Computed values

We ran DFT-r2SCAN on SrLa2ZrO6 (R3) and found that its frequency of the highest phonon mode is 634 cm^-1, its maximum ωLO(Γ) is 625 cm^-1, its average phonon frequency ⟨ω⟩ is 280 cm^-1, its ΘD from the first moment of the phonon DOS is 538 K, its largest gap in the phonon spectrum is 17 cm^-1 and its zero-point vibrational energy is 52.1 meV/atom. When Au2 S2 Sb1 (C2/m) is calculated with r2SCAN+rVV10, the frequency of the highest phonon mode is 363 cm^-1, the average phonon frequency ⟨ω⟩ is 164 cm^-1, the ΘD from the first moment of the phonon DOS is 314 K, the largest gap in the phonon spectrum is 70 cm^-1, the zero-point vibrational energy is 30.5 meV/atom and the specific heat cv at 298 K is 0.199 kJ/(kg K). When Li4 N3 Ta1 (Ibca) is calculated with DFT-r2SCAN, the frequency of the highest phonon mode is 879 cm^-1, the maximum ωLO(Γ) is 876 cm^-1, the average phonon frequency ⟨ω⟩ is 424 cm^-1, the ΘD from the first moment of the phonon DOS is 813 K, the largest gap in the phonon spectrum is 19 cm^-1 and the zero-point vibrational energy is 78.8 meV/atom. We ran DFT-r2SCAN on Al2 F2 O8 P2 Sr1 (P212121) and found that its frequency of the highest phonon mode is 1186 cm^-1, its maximum ωLO(Γ) is 1186 cm^-1, its average phonon frequency ⟨ω⟩ is 495 cm^-1, its ΘD from the first moment of the phonon DOS is 950 K, its largest gap in the phonon spectrum is 243 cm^-1 and its zero-point vibrational energy is 92.1 meV/atom. We ran DFT-r2SCAN on double perovskite LiSm2OsO6 and found that its frequency of the highest phonon mode is 709 cm^-1, its average phonon frequency ⟨ω⟩ is 336 cm^-1, its ΘD from the first moment of the phonon DOS is 646 K, its largest gap in the phonon spectrum is 19 cm^-1, its zero-point vibrational energy is 62.6 meV/atom and its specific heat cv at 298 K is 0.329 kJ/(kg K). When O12 Rb2 Te1 W3 (P31c) is calculated with DFT-r2SCAN, the frequency of the highest phonon mode is 976 cm^-1, the average phonon frequency ⟨ω⟩ is 351 cm^-1, the ΘD from the first moment of the phonon DOS is 674 K, the largest gap in the phonon spectrum is 110 cm^-1, the zero-point vibrational energy is 65.4 meV/atom and the specific heat cv at 298 K is 0.329 kJ/(kg K). When Gd1 Rb1 S2 (R-3m) is calculated with r2SCAN+rVV10, the frequency of the highest phonon mode is 285 cm^-1, the maximum ωLO(Γ) is 283 cm^-1, the average phonon frequency ⟨ω⟩ is 156 cm^-1, the ΘD from the first moment of the phonon DOS is 299 K, the largest gap in the phonon spectrum is 29 cm^-1 and the zero-point vibrational energy is 28.9 meV/atom. When BiOF (bismuth oxyfluoride) (Pnma) is calculated with r2SCAN+rVV10, the frequency of the highest phonon mode is 562 cm^-1, the maximum ωLO(Γ) is 562 cm^-1, the average phonon frequency ⟨ω⟩ is 231 cm^-1, the ΘD from the first moment of the phonon DOS is 444 K, the largest gap in the phonon spectrum is 0 cm^-1 and the zero-point vibrational energy is 43.0 meV/atom.